DFT results

At the DD-RSH-CAM + a hydrogenic model with r²SCAN's band mass level, an interstitial Cu atom in 4H-SiC (remark: a lower state may be missing; less sure for a partly filled d or f shell; this method missed its lab check) shows a (0/+) level relative to the valence band maximum of 3.29 eV and a (0/+) level's depth below the conduction band minimum of 0.05 eV.
At the HSE06 level, an interstitial Au atom in α-quartz SiO2 (net spin 1 μB at charge +2 and 0 μB at charge +1) shows a (+/2+) level relative to the valence band maximum of 0.68 eV and a (+/2+) level's depth below the conduction band minimum of 7.14 eV.
At the HSE06 level, an interstitial Al atom in polar orthorhombic ZrO2 (remark: a lower state may be missing; a charge may not be stable; the host's gap may be too narrow; this method missed its lab check) shows a (0/+) level relative to the valence band maximum of 4.72 eV, a (0/+) level's depth below the conduction band minimum of 0.81 eV, a (−/0) level relative to the valence band maximum of 4.78 eV and a (−/0) level's depth below the conduction band minimum of 0.75 eV.
According to G0W0@r²SCAN + r²SCAN relaxation energies, interstitial Mo in Si2ON2 in Cmc21 (remark: a lower state may be missing; less sure for a partly filled d or f shell; a charge may not be stable; the host's gap may be too narrow; not converged with the cell's size; not checked against measurements) has a (2−/−) level relative to the valence band maximum of 6.17 eV.
At the DD-r²SCAN level, an interstitial Ti atom in wurtzite GaN (net spin 0 μB at charge +4 and 1 μB at charge +3) (remark: an unsure charge correction) shows a (3+/4+) level relative to the valence band maximum of 0.85 eV and a (3+/4+) level's depth below the conduction band minimum of 2.84 eV.
At the HSE06 level, a substitutional Ir impurity at the Si site in β-Si3N4 (remark: spin-orbit coupling matters here, and is left out; less sure for a partly filled d or f shell; the host's gap may be too narrow) shows a (4−/3−) level relative to the valence band maximum of 4.03 eV and a (4−/3−) level's depth below the conduction band minimum of 1.73 eV.
At the r²SCAN+rVV10 level, the S interstitial embedded within the layer of free-standing monolayer TiS3 (remark: the same atoms are lower as another defect; such values missed their lab check) shows a (+/2+) level relative to the valence band maximum of -0.56 eV, a (+/2+) level's depth below the conduction band minimum of 1.08 eV, a position of the +2/+1 defect transition level relative to E_vac of -6.15 eV, a (0/+) level relative to the valence band maximum of 0.00 eV, a (0/+) level's depth below the conduction band minimum of 0.52 eV and a position of the +1/0 defect transition level relative to E_vac of -5.59 eV.
At the HSE06 level, K on Si's site in diamond cubic Si in Fd-3m shows a (0/+) level relative to the valence band maximum of 0.46 eV and a (0/+) level's depth below the conduction band minimum of 0.68 eV. In the lab, Si (Fd-3m) shows a defect level below the conduction band of 0.77 eV (for K, donor) and a defect level below the conduction band of 0.26 eV (for K, donor).
According to DD-RSH-CAM, Li on Sr's site in cubic SrTiO3 in Pm-3m (remark: this method missed its lab check) has a (−/+) level relative to the valence band maximum of 1.17 eV and a (−/+) level's depth below the conduction band minimum of 3.09 eV.
At the r²SCAN with HSE06 band edges level, a substitutional C impurity at the O site in B1 MgO (remark: an unsure finite-size correction; the host's gap may be too narrow) shows a (+/4+) level relative to the valence band maximum of 1.56 eV and a (+/4+) level's depth below the conduction band minimum of 4.98 eV.
According to HISS, vanadium (V, which isn't a vacancy) on Hf's site in monoclinic HfO2 in P21/c (net spin 1 μB at charge +2 and 0 μB at charge +1) (remark: the same atoms are lower as another defect; the host itself traps this carrier about as well; this method missed its lab check) has a (+/2+) level relative to the valence band maximum of 0.79 eV and a (+/2+) level's depth below the conduction band minimum of 5.79 eV.
At the HSE06 level, an interstitial Mo atom in tetragonal BaTiO3 in P4mm (remark: the perfect host is probably unstable at 0 K; a lower state may be missing; less sure for a partly filled d or f shell; the host's gap is unsure; this method missed its lab check) shows a (+/2+) level relative to the valence band maximum of 2.94 eV, a (+/2+) level's depth below the conduction band minimum of 0.42 eV, a (0/+) level relative to the valence band maximum of 3.27 eV and a (0/+) level's depth below the conduction band minimum of 0.10 eV.
According to r²SCAN+rVV10 with spin–orbit coupling, substitutional Si on the P site in freestanding single-layer black phosphorus (remark: depends on the cell's size; such values missed their lab check) has a (0/+) level relative to the valence band maximum of -0.30 eV, a (0/+) level's depth below the conduction band minimum of 1.33 eV and a position of the +1/0 defect transition level relative to E_vac of -5.49 eV.
At the dielectric-dependent range-separated hybrid r²SCAN level, Ti_W with an adjacent S vacancy in freestanding single-layer 2H-WS2 (remark: such values missed their lab check) shows a (−/0) level relative to the valence band maximum of 1.16 eV, a (−/0) level's depth below the conduction band minimum of 1.77 eV, a position of the 0/-1 defect transition level relative to E_vac of -5.27 eV, a (2−/−) level relative to the valence band maximum of 2.25 eV, a (2−/−) level's depth below the conduction band minimum of 0.68 eV and a position of the -1/-2 defect transition level relative to E_vac of -4.18 eV.
According to DD-r²SCAN, a vacancy of P next to interstitial H in zinc-blende GaP in F-43m (in its lowest form at each charge) (remark: not checked against measurements) has a (0/2+) level relative to the valence band maximum of 0.83 eV, a pressure coefficient of the (+2/0) transition level relative to the valence band maximum of -69 meV/GPa and a linear pressure coefficient of E_CBM − ε(+2/0) of 51 meV/GPa.
At the r²SCAN+rVV10 level, gold atom replacing molybdenum in a free-standing 2H-MoSe2 monolayer (remark: such values missed their lab check) shows a (−/0) level relative to the valence band maximum of 1.15 eV, a (−/0) level's depth below the conduction band minimum of 0.42 eV, a position of the 0/-1 defect transition level relative to E_vac of -4.43 eV, a (2−/−) level relative to the valence band maximum of 1.94 eV, a (2−/−) level's depth below the conduction band minimum of -0.37 eV and a position of the -1/-2 defect transition level relative to E_vac of -3.64 eV.
At the HSE06 level, P at the S site of monolayer PdS2 in the pentagonal phase (free-standing) (remark: such values missed their lab check) shows a (−/0) level relative to the valence band maximum of 1.67 eV, a (−/0) level's depth below the conduction band minimum of 0.52 eV and a position of the 0/-1 defect transition level relative to E_vac of -4.53 eV.
At the rev-vdW-DF2 level, C on S's site in free-standing monolayer GaS (remark: such values missed their lab check) shows a (−/0) level relative to the valence band maximum of 1.47 eV, a (−/0) level's depth below the conduction band minimum of 0.96 eV, a position of the 0/-1 defect transition level relative to E_vac of -4.98 eV, a (2−/−) level relative to the valence band maximum of 3.01 eV, a (2−/−) level's depth below the conduction band minimum of -0.58 eV and a position of the -1/-2 defect transition level relative to E_vac of -3.44 eV.
At the DD-RSH-CAM level, an interstitial O atom in c-BN (remark: a lower state may be missing; this method missed its lab check) shows a (0/+) level relative to the valence band maximum of 1.92 eV, a (0/+) level's depth below the conduction band minimum of 4.62 eV, a (2−/0) level relative to the valence band maximum of 6.17 eV and a (2−/0) level's depth below the conduction band minimum of 0.37 eV.
At the r²SCAN+rVV10 with spin–orbit coupling level, a vacancy of Mo in free-standing monolayer MoSSe (Janus 2H) (remark: such values missed their lab check) shows a (2−/−) level relative to the valence band maximum of 1.79 eV, a (2−/−) level's depth below the conduction band minimum of -0.20 eV and a position of the -1/-2 defect transition level relative to E_vac of -4.02 eV.
At the r²SCAN+rVV10 level, W adatom on free-standing monolayer 2H-WTe2 (remark: the same atoms are lower as another defect; such values missed their lab check) shows a (0/+) level relative to the valence band maximum of 0.17 eV, a (0/+) level's depth below the conduction band minimum of 1.00 eV and a position of the +1/0 defect transition level relative to E_vac of -4.71 eV.
At the r²SCAN+rVV10 with spin–orbit coupling level, substitutional OH on the Se site in a freestanding 2H-WSe2 monolayer (remark: such values missed their lab check) shows a (0/+) level relative to the valence band maximum of 0.92 eV, a (0/+) level's depth below the conduction band minimum of 0.49 eV, a position of the +1/0 defect transition level relative to E_vac of -4.17 eV, a (−/0) level relative to the valence band maximum of 1.47 eV, a (−/0) level's depth below the conduction band minimum of -0.06 eV and a position of the 0/-1 defect transition level relative to E_vac of -3.62 eV.
At the HSE06 level, a substitutional Ir impurity at the Ti site in rutile TiO2 (remark: spin-orbit coupling matters here, and is left out; less sure for a partly filled d or f shell; the host's gap is unsure) shows a (−/0) level relative to the valence band maximum of 1.92 eV and a (−/0) level's depth below the conduction band minimum of 1.49 eV.
According to r²SCAN, an interstitial H atom in hexagonal La2O3 in P-3m1 (net spin 0 μB at charge +1 and 1 μB at charge 0) (remark: one charge is never the lowest (negative U); this method missed its lab check) has a (0/+) level relative to the valence band maximum of 4.03 eV and a (0/+) level's depth below the conduction band minimum of 0.19 eV.